First-principles data

MgPd6As in P4/mmm by r2SCAN → calculated band gap 0.0 eV
Li3Sc2USe6 in C2/m by HSE06 → calculated band gap 0.9 eV
Rb2NiAuO4 in Cm by HSE06 → calculated band gap 2.7 eV
Mg2Ge3O8 in C2/m by HSE06 → calculated band gap 5.3 eV
Ho3Tm5N8 in R-3m by HSE06 (remark: 4f levels left out) → calculated band gap 1.0 eV
NiInTiS3 in P2_1/m by r2SCAN → calculated band gap 0.0 eV
PaPu2ZrN4 in P2/m by HSE06 → calculated band gap 0.0 eV
actinium iodide in P6_3/m by HSE06 → calculated band gap 3.7 eV
Te3Se in Cmmm by r2SCAN+rVV10 → calculated band gap 0.0 eV
Yb6NpO12 in R-3 by HSE06 → calculated band gap 3.6 eV
Sc3FeGa3 in C2/m by r2SCAN → calculated band gap 0.0 eV
CaBeOsO5 in C2/c by HSE06 → calculated band gap 0.6 eV